GePtS2Se2 (space group Imm2), on the lattice of SnPtS2Se2 / HSE06 hybrid DFT / computed E_gap 1.1 eV
Cu3In4 (space group Cmmm) / DFT (PBEsol) / bulk modulus K 80 GPa
Al5P2As2Sb (space group Imm2, orthorhombic) / r2SCAN meta-GGA (remark: without LO-TO splitting) / highest optical phonon frequency at Γ 427 cm-1
Lu2OSeF2 (space group R-3m), -1% biaxial strain in the (11-20) plane / r2SCAN meta-GGA / strain energy E_s 1.972 meV per atom / avg. in-plane stress (+ = tension) -2.196 GPa